r²SCAN predicts that Er2Cu2O5 (Pna21) has an electron band mass of 9.60 m_e.
r²SCAN gives Pa2MgSb2N2 (C2/m) a ΔHf of -1.3 eV/atom.
r²SCAN predicts that Ba2MnSe2F2 (P-4m2) has a TN of 124 K, a mean-field transition temperature TMF of 303 K, a paramagnetic Curie temperature θp of -300 K, an energy span of the magnon dispersion of 33 meV, a max. magnon speed of 15 km/s and a lowest spin-wave speed c_min of 0.54 km/s.
r²SCAN+rVV10 predicts that CsTlAl2Cl8 (R-3) has a mean net atomic charge of Cs from Bader analysis of 0.89 e, a mean net atomic charge of Tl from Bader analysis of 0.81 e, a mean net atomic charge of Al from Bader analysis of 2.46 e and a mean net atomic charge of Cl from Bader analysis of -0.83 e.
r²SCAN+U gives Mn3Ta2O8 (I4_1/a) an elastic stiffness constant C11 of 186 GPa, an elastic stiffness constant C12 of 115 GPa, an elastic stiffness constant C13 of 98.9 GPa, an elastic stiffness constant C33 of 235 GPa, an elastic stiffness constant C44 of 45.0 GPa and an elastic stiffness constant C66 of 55.2 GPa.
r²SCAN+rVV10 gives K4HfSe4 (P4_2/nmc) a Hf quadrupolar coupling magnitude of 30.8 MHz, a frequency of the uppermost Hf NQR line of 6.60 MHz, an EFG Vzz (Se) of 1.99 ×10²¹ V/m² and an EFG asymmetry parameter η at the Se site of 0.64.
r²SCAN gives Sc8InS4 (I4/m) a plasma frequency ωp of 1.99 eV, a vF,rms of 3.04 ×10⁵ m/s, a resistivity–mean free path product (ρλ) of 42.1 ×10⁻¹⁶ Ω m², a lowest Drude plasma frequency of 1.62 eV, a largest principal value of ωp of 2.57 eV and a ρ0λ along the best axis of 27.0 ×10⁻¹⁶ Ω m².
r²SCAN predicts that lanthanum oxytelluride (I4/mmm) has an EFG Vzz (La) of 10.0 ×10²¹ V/m², an EFG asymmetry parameter η at the La site of 0.00, a La quadrupolar coupling magnitude of 49.9 MHz, a frequency of the uppermost La NQR line of 10.7 MHz, an EFG Vzz (O) of 0.55 ×10²¹ V/m² and an EFG asymmetry parameter η at the O site of 0.00.